Q: What does DFT-LDA give for a sheet of Fe6SSe5 (Pm, no. 6) (2 layers) (remark: doubtful)?
A: The density of states within about 0.2 eV of the Fermi level is 0.703 states/eV per atom.

Task: estimate the DFT (PBEsol) result for beta-lithium aluminide.
Answer: density of states within about 0.2 eV of the Fermi level 0.179 states/eV per atom and mean Fermi velocity 5.515 10⁵ m/s

Task: estimate the r2SCAN meta-GGA result for IrCuAl4 (R-3m, no. 166).
Answer: density of states within about 0.2 eV of the Fermi level 0.328 states/eV per atom

Task: estimate the DFT (PBEsol) result for a ScTaGa2As2(110) slab (F222, no. 22) (4.4 Å film).
Answer: density of states within about 0.2 eV of the Fermi level 0.433 states/eV per atom

Q: What does DFT-LDA give for 2H-NbS2 (P63/mmc)?
A: The density of states within about 0.2 eV of the Fermi level is 0.922 states/eV per atom.

Task: estimate the DFT (PBE) result for the (11-20) surface of TaSiC2 (P63mc) (4.8 Å film).
Answer: density of states within about 0.2 eV of the Fermi level 0.437 states/eV per atom

Q: What does DFT (PBEsol) give for a Ta3Mo3N4(110) slab (P4mm, no. 99) (8.5 Å film)?
A: The density of states within about 0.2 eV of the Fermi level is 0.576 states/eV per atom.

Q: What does DFT (PBE) give for an YPb3(111) slab (Pm-3m, no. 221) (17.0 Å film) (remark: doubtful)?
A: The density of states within about 0.2 eV of the Fermi level is 0.742 states/eV per atom.

Q: What does DFT (PBE) give for the (0001) surface of Mg3Au (P63/mmc) (4.3 Å film) (remark: doubtful)?
A: The density of states within about 0.2 eV of the Fermi level is 0.371 states/eV per atom.

Q: What does DFT-LDA give for a (0001) film of FeCo2 (about 12 Å thick ({111} on the underlying cubic axes), with Pt for the outermost Co)?
A: The density of states within about 0.2 eV of the Fermi level is 1.037 states/eV per atom, the spin polarisation near the Fermi level is -30.59 % and the largest spin moment on one atom is 2.459 μB.

Task: estimate the DFT (PBEsol) result for a (100) film of IrO2 (about 11 Å thick).
Answer: density of states within about 0.2 eV of the Fermi level 0.826 states/eV per atom

Task: estimate the DFT (PBEsol) result for a CoNiCu(100) slab (Imm2, no. 44) (6.2 Å film).
Answer: density of states within about 0.2 eV of the Fermi level 1.305 states/eV per atom, spin polarisation near the Fermi level -72.62 % and largest spin moment on one atom 1.832 μB

Q: What does DFT (PBE) give for a MoGeSi(010) slab (P21/m, no. 11) (3.4 Å film)?
A: The density of states within about 0.2 eV of the Fermi level is 0.570 states/eV per atom.

Q: What does DFT (PBE) give for an IrAuIn4(11-20) slab (R-3m, no. 166) (4.6 Å film)?
A: The density of states within about 0.2 eV of the Fermi level is 0.556 states/eV per atom.

Task: estimate the DFT (PBEsol) result for the (010) surface of CoNiGe2 (Pmc21) (5.9 Å film).
Answer: density of states within about 0.2 eV of the Fermi level 0.457 states/eV per atom

Task: estimate the r2SCAN meta-GGA result for a (0001) film of Fe3Sn (about 8 Å thick, with Si for the outermost Sn).
Answer: density of states within about 0.2 eV of the Fermi level 0.859 states/eV per atom, spin polarisation near the Fermi level -54.30 % and largest spin moment on one atom 2.864 μB

Q: What does DFT (PBE) give for the (110) surface of Co2NiSi6 (Immm) (9.2 Å film) (remark: doubtful)?
A: The density of states within about 0.2 eV of the Fermi level is 0.360 states/eV per atom.

Task: estimate the PBE+rVV10L result for a sheet of TiSnS4 (C2/m, no. 12) (2 layers) (remark: doubtful).
Answer: density of states within about 0.2 eV of the Fermi level 0.136 states/eV per atom

Q: What does DFT (PBEsol) give for a Ti2Mo2CN3(100) slab (Imm2, no. 44) (7.2 Å film)?
A: The density of states within about 0.2 eV of the Fermi level is 0.519 states/eV per atom.

Q: What does vdW-DF2 give for a RhCo(10-10) slab (P63/mmc, no. 194) (4.5 Å film)?
A: The density of states within about 0.2 eV of the Fermi level is 1.377 states/eV per atom, the spin polarisation near the Fermi level is -37.15 % and the largest spin moment on one atom is 1.931 μB.

Q: What does DFT-LDA give for the (010) surface of TiTaCoAl3 (Amm2) (7.5 Å film)?
A: The density of states within about 0.2 eV of the Fermi level is 0.755 states/eV per atom and the largest spin moment on one atom is 0.001 μB.

Task: estimate the optB86b-vdW result for a sheet of ordered WSe0.25Te1.75 (Pm, no. 6) (1 layer).
Answer: density of states within about 0.2 eV of the Fermi level 0.202 states/eV per atom

Q: What does r2SCAN meta-GGA give for the (110) surface of Fe3Co2Al (P4/mmm) (7.9 Å film)?
A: The density of states within about 0.2 eV of the Fermi level is 0.651 states/eV per atom, the spin polarisation near the Fermi level is -59.40 % and the largest spin moment on one atom is 3.094 μB.

Task: estimate the DFT (PBEsol) result for a CoPd(11-20) slab (R-3m, no. 166) (7.9 Å film).
Answer: density of states within about 0.2 eV of the Fermi level 1.190 states/eV per atom and largest spin moment on one atom 2.066 μB

Task: estimate the DFT-LDA result for a marcasite chromium diantimonide(010) slab (6.8 Å film).
Answer: density of states within about 0.2 eV of the Fermi level 0.715 states/eV per atom, spin polarisation near the Fermi level 40.31 % and largest spin moment on one atom 3.388 μB

Task: estimate the AM05 result for NbNiSi (P42/mmc, no. 131).
Answer: density of states within about 0.2 eV of the Fermi level 1.040 states/eV per atom

Task: estimate the revPBE result for α-tin (remark: doubtful).
Answer: density of states within about 0.2 eV of the Fermi level 0.074 states/eV per atom

Q: What does r2SCAN meta-GGA give for a Ti2HfCN2(110) slab (I4/mmm, no. 139) (4.4 Å film)?
A: The density of states within about 0.2 eV of the Fermi level is 0.466 states/eV per atom.

Task: estimate the DFT-LDA result for NiCuAl3 (P3m1, no. 156).
Answer: density of states within about 0.2 eV of the Fermi level 0.198 states/eV per atom

Task: estimate the DFT (PBE) result for a (010) film of nickel germanide (about 10 Å thick, with Pd for the outermost Ni).
Answer: density of states within about 0.2 eV of the Fermi level 0.343 states/eV per atom

Task: estimate the DFT (PBEsol) result for an ordered Hf0.5Ti0.5C(10-10) slab (R-3m, no. 166) (5.5 Å film).
Answer: density of states within about 0.2 eV of the Fermi level 0.655 states/eV per atom

Q: What does optB88-vdW give for a NaAuPb(110) slab (Fmmm, no. 69) (9.8 Å film)?
A: The density of states within about 0.2 eV of the Fermi level is 0.301 states/eV per atom.